{"formula": "C₂SiTa₃", "sg": "P6₃/mmc, no. 194", "case": "(0001)-plane biaxial strain: -0.5%", "xc": "r2SCAN meta-GGA", "remark": "doubtful", "cell parameter along the c axis [Å]": 17.87, "out-of-plane strain normal to (0001) [%]": 0.640}
{"formula": "ordered Ta₀.₅Nb₀.₅N", "sg": "P-6m2, no. 187", "case": "uniaxial strain ε = +4.5% along [11-20]", "xc": "DFT (PBEsol)", "cell parameter along the c axis [Å]": 11.39, "D_calc [g/cm³]": 11.49, "mean nearest-neighbour distance [Å]": 2.198, "minimum first-shell distance around Ta [Å]": 2.194, "longest Ta–X distance (X = first-shell neighbor) [Å]": 2.249, "mean transverse strain ε_trans [%]": -0.968}